Crystal  Case  Theory  Mean electron effective mass [electron masses]
CPH6F  two-dimensional structure  r2SCAN meta-GGA  0.82